Simulation summary

## zinc-blende CdTe (F-43m), Ga on Cd's site
DD-RSH-CAM results
nearest-neighbour Ga–Te distance, charge state +1: 2.65 Å
off-centre displacement of the Ga atom at charge +1: 0.01 Å
nearest-neighbour Ga–Te distance, charge state -1: 2.90 Å
off-centre displacement of the Ga atom at charge -1: 2.05 Å